Computed values

Within DFT (r2SCAN), Zn substituting for Mg (13-fold site) in Mg6RhAg in C2/m (1 in 24) is found to have a density of electronic states g(E) within roughly 0.4 eV on either side of the Fermi level of 0.327 states/eV per atom.
Within hybrid DFT (HSE06), Br substituting for O in IrO2 in Pa-3 (1 in 16) is found to have a density of electronic states g(E) within roughly 0.4 eV on either side of the Fermi level of 0.522 states/eV per atom.
Li incorporated on the Pd sublattice in MgPd2Ag in P4/mmm, #123 (1 in 16) was studied in DFT-LDA (remark: doubtful: the average over energy may be far from the value at the Fermi level itself, and can even change the other way), where its density of electronic states g(E) within roughly 0.4 eV on either side of the Fermi level equals 0.323 states/eV per atom.
Within r²SCAN+SOC, a neutral missing Ge atom (next to 3 Si and 1 Sn) in GeSiCSn in Pm, #6 (32-atom cell) is found to have a density of electronic states g(E) within roughly 0.4 eV on either side of the Fermi level of 0.138 states/eV per atom.